- HfO₂(1̄11) (monoclinic, clean surface), ordered monolayer of the amine C4H11N (R-NH2 → RNH2*, R = butyl), 2-molecule cell, 4.58 molecules/nm²: rev-vdW-DF2 (remark: this kind of calculation missed its lab check; such changes were mostly too negative) work function change upon coating (vacuum level shift, no band bending) -2.66 eV
- clean Cu(111) single-crystal surface, ordered monolayer of the alkyne C12H5F17 (R-C≡CH → RCC* + ½ H2, R = 1H,1H,2H,2H-perfluorodecyl), 1-molecule cell, 3.04 molecules/nm²: r²SCAN+rVV10 on rev-vdW-DF2 geometries (remark: this kind of calculation missed its lab check; such changes were mostly too negative) work-function modification Δϕ due to the coating -0.47 eV
- clean TiN(100), ordered monolayer of the thiol C18H38S (R-SH → RS* + ½ H2, R = octadecyl), 2-molecule cell, 3.2 molecules/nm²: rev-vdW-DF2 (remark: this kind of calculation missed its lab check; such changes were mostly too negative) work-function modification Δϕ due to the coating 0.65 eV
- hydroxyl-terminated α-Al₂O₃(0001) (bridging OH, 15.3 nm⁻²), ordered monolayer of the aminosilane C14H16F17NSi (O-H* + R-SiMe2(NMe2) → O-SiMe2R* + HNMe2, R = 1H,1H,2H,2H-perfluorodecyl), 2-molecule cell, 2.56 molecules/nm²: rev-vdW-DF2 (remark: this kind of calculation missed its lab check; such changes were mostly too negative) work function change upon coating (vacuum level shift, no band bending) 1.17 eV
- clean anatase TiO₂(101) surface, ordered monolayer of the sulfonic acid C8H18O3S (R-SO3H → RSO3* + H*, R = octyl, H* on a surface anion), 2-molecule cell, 5.17 molecules/nm²: rev-vdW-DF2 (remark: this kind of calculation missed its lab check; such changes were mostly too negative) work function change upon coating (vacuum level shift, no band bending) -0.91 eV
- clean Mo(110) single-crystal surface, ordered monolayer of the thiol C12H26S (R-SH → RS* + ½ H2, R = dodecyl), 1-molecule cell, 3.58 molecules/nm²: rev-vdW-DF2 (remark: this kind of calculation missed its lab check; such changes were mostly too negative) work-function modification Δϕ due to the coating -1.60 eV